With PET-OMat-S (machine-learned potential), we obtain for Ni3Ag3Sn2 (P-4m2, tetragonal) a ΔHf of 0.00 eV per atom.

With SevenNet-l3i5 (machine-learned potential), we obtain for Pb2TiSiO6 (P4/mmm, tetragonal) a ΔHf of -2.07 eV per atom.

With rSCAN, we obtain for NaSr2AsI2 (P-6m2, hexagonal) a ΔHf of -1.58 eV per atom.

With vdW-DF-cx, we obtain for SnMoSe3Te (P3m1, trigonal) a ΔHf of -0.32 eV per atom.

Calculations on Hg6SeTe5 (Cmmm, orthorhombic) with LDA (remark: doubtful: it includes the strain energy of another functional's geometry) yield a ΔHf of -0.08 eV per atom.

Calculations on V2CSi (R-3m, rhombohedral) with PBEsol yield a ΔHf of -0.49 eV per atom.

Calculations on lead fluorosilicate (PbSiF6) (R-3, rhombohedral) with PBEsol (remark: doubtful: it includes the strain energy of another functional's geometry) yield a ΔHf of -2.84 eV per atom.

With r2SCAN+D3(BJ), we obtain for In4N3F3 (C2, monoclinic) (remark: doubtful: it includes the strain energy of another functional's geometry) a ΔHf of -1.10 eV per atom.

Calculations on TiNbAs2Cl2 (P2/m, monoclinic) with r2SCAN (remark: doubtful: it includes the strain energy of another functional's geometry) yield a ΔHf of -0.90 eV per atom.

With RPBE, we obtain for KPd2O3 (R-3m, rhombohedral) (remark: doubtful: it includes the strain energy of another functional's geometry) a ΔHf of -0.78 eV per atom.

Calculations on ScGe2SbSe5 (P3m1) with vdW-DF yield a ΔHf of -0.69 eV per atom.

When SnO (romarchite, P4/nmm) is measured, the formation enthalpy is -285.8 kJ/mol. With LDA, we obtain for SnO (F-43m) (remark: doubtful: it includes the strain energy of another functional's geometry) a ΔHf of -0.97 eV per atom.

With PET-OMat-S (machine-learned potential), we obtain for Ti3Co3GeSi2 (P-62m, hexagonal) a ΔHf of -0.71 eV per atom.

With PBEsol, we obtain for Al3In2N3Sb2 (Cm) a ΔHf of -0.19 eV per atom.

With SevenNet-l3i5 (machine-learned potential), we obtain for Pt4NiSi5 (P3m1, trigonal) a ΔHf of -0.55 eV per atom.

Calculations on Li2BiAsCl12 (P-1, triclinic) with r2SCAN+SOC (remark: doubtful: it includes the strain energy of another functional's geometry) yield a ΔHf of -0.90 eV per atom.

Calculations on Al3Se2S (Cm, monoclinic) with r2SCAN+rVV10 (remark: doubtful: it includes the strain energy of another functional's geometry) yield a ΔHf of -0.89 eV per atom.

Calculations on BaAl2HfO6 (I-42m, tetragonal) with SevenNet-l3i5 (machine-learned potential) yield a ΔHf of -2.88 eV per atom.

With r2SCAN, we obtain for Ba2TiSnO6 (Fm-3m, cubic) a ΔHf of -2.95 eV per atom.

With r2SCAN, we obtain for Ga2AlSbAs2 (P3m1) a ΔHf of -0.37 eV per atom.

Calculations on Zr2Si2SO7 (Cm, monoclinic) with PBE yield a ΔHf of -2.71 eV per atom.

Calculations on Ti2Ta2NbRu5 (P4/mmm) with PBEsol yield a ΔHf of -0.47 eV per atom.

With PET-OMat-S (machine-learned potential), we obtain for Zr3NbC4 (Pm-3m, cubic) a ΔHf of -0.83 eV per atom.

Calculations on a sheet of Bi3SbSe6 with PBE yield a ΔHf of -0.35 eV per atom.